Computed values

## LaSnZn (space group P6_3/mmc), neutral zinc vacancy defect, zinc-rich environment
r2SCAN meta-GGA results
unrelaxed defect formation energy: 1.29 eV